compound; space group; case; functional; remark; net spin moment of the cell [μB]; largest spin moment on one atom [μB]
orthorhombic H2NNa; -; neutral sodium interstitial, calculated in a cell of 32 atoms; AM05; doubtful; 0.245; 0.002
F6PtZn; R-3; antimony substitutional on zinc, 1 out of 4; rVV10; doubtful; 1; 0.218
ordered Mg0.25Zn0.75O; Amm2; neutral magnesium vacancy defect, calculated in a cell of 32 atoms; DFT-PBEsol; doubtful: the moment doesn't fit the electron count, so bands are partly filled on this k-mesh; 1.763; 0.296
2H-S2W; -; neutral tungsten-on-sulfur antisite defect, calculated in a cell of 24 atoms; vdW-DF-cx; -; 2; 1.467
Ba2O9SrTi3; Pm; neutral titanium vacancy defect (site 2 of 2), calculated in a cell of 30 atoms; DFT-r2SCAN; -; 4.001; 0.624
MgSb2O6; P42/mnm; neutral Mg vacancy, 36-atom cell; DFT-r2SCAN; doubtful: the moment doesn't fit the electron count, so bands are partly filled on this k-mesh; 1.108; 0.429
VCr2AlO6; R3; Si substituting for Al, 1 in 4; DFT-PBE; not the ground state; 33; 2.480
ordered Mg0.5Cd0.5Sn0.5Si0.5O3; R3; gold substitutional on magnesium, 1 out of 4; DFT-PBEsol; -; 1; 0.434
HfZrS2Se2; P-3m1; V substituting for Hf, 1 in 4; rev-vdW-DF2; doubtful: the moment doesn't fit the electron count, so bands are partly filled on this k-mesh; 1.233; 1.308
H2P2ZrO6; -; neutral H vacancy in a sheet, 33-atom cell; DFT-PBE; -; 1; 0.266
AlN; -; neutral nitrogen-on-aluminum antisite defect in a sheet, calculated in a cell of 32 atoms; DFT-PBE; doubtful; 0.500; 0.147
ordered Cd0.5Zn0.5SnO3; R3; aluminum substitutional on tin (site 1 of 2), 1 out of 8; DFT-PBEsol; -; 1; 0.088
anatase-type SnO2; I41/amd; neutral Sn vacancy, 30-atom cell; DFT-PBE; -; 3.999; 0.526
ClOY; P4/nmm; sulfur substitutional on chlorine, -1.5% (001) epitaxial strain, dopant fraction 1/8; DFT-PBEsol; -; 1; 0.417
Cl2FeH4O2; C2/m; nitrogen substitutional on oxygen, 25% N-doped; MS2; -; 9; 3.864
ordered PbS0.5Se0.5; R-3m; phosphorus substitutional on sulfur, 25% P-doped; DFT-PBEsol; doubtful; 0.000; 0.000
AlF7Na2Ni weberite; -; neutral aluminum vacancy defect, calculated in a cell of 44 atoms; PBE+U; -; 11; 2.091
2H-MoTe2; P6_3/mmc; iron substitutional on molybdenum, 1 out of 8; r²SCAN+rVV10; -; 2; 2.742
O4SbSc; I-4; cadmium substitutional on scandium, 1 out of 8; r²SCAN+D3(BJ)-ATM; -; 1; 0.172
CaLiSb; P4/nmm; neutral calcium interstitial, biaxially strained by +1% in the (001) plane (ordered-cell indices), supercell of 24 atoms; DFT-PBE; -; 0.000; 0.000
ordered In0.5Al0.5N; P3m1; zinc substitutional on indium (site 2 of 3), 11.1% Zn-doped; vdW-DF; doubtful; 0.000; 0.000
Cd3SeTe2; P3m1; neutral cadmium vacancy defect (next to 3 Se and 1 Te), calculated in a cell of 24 atoms; DFT-PBE; doubtful: the moment doesn't fit the electron count, so bands are partly filled on this k-mesh; 0.831; 0.079
BaH2; Pnma; lanthanum substitutional on barium, 1 out of 8; DFT-r2SCAN; doubtful; 0.386; 0.052
Ca2Ge; Fm-3m; neutral germanium vacancy defect, calculated in a cell of 48 atoms; DFT-PBEsol; doubtful: the moment doesn't fit the electron count, so bands are partly filled on this k-mesh; 1.236; 0.013
MoSSe; P-6m2; antimony substitutional on molybdenum (next to 6 S), 1 out of 8; PBE+D3(BJ); doubtful; 0.185; 0.035
Ba3SrNb2O9; P-3m1; W substituting for Nb, 1 in 4; DFT-HSE06; doubtful; 1; 0.710
GeSi2N4; P21/m; C substituting for N (site 2 of 4), 12.5% C; DFT-PBE; -; 1; 0.224
MnSe; R-3m; neutral selenium vacancy defect, calculated in a cell of 28 atoms; DFT (LDA); -; 0.000; 4.162
ordered Ge1.5Si1.5N4; C2; boron substitutional on silicon (site 2 of 2), 1 out of 6; DFT (LDA); -; 0.945; 0.089
S4SnZr; P3m1; nitrogen substitutional on sulfur (site 3 of 8), 1 out of 24; PBE+D3(BJ); doubtful; 0.999; 0.509
ordered Mg2Ge0.5Si0.5O4; P3m1; neutral magnesium vacancy defect (site 1 of 2), calculated in a cell of 28 atoms; DFT-PBE; -; 2; 0.222
Sr2HfTiO6; I4/m; neutral Ti-on-Sr antisite, 30-atom cell; DFT-PBEsol; doubtful: the moment doesn't fit the electron count, so bands are partly filled on this k-mesh; 1.881; 0.904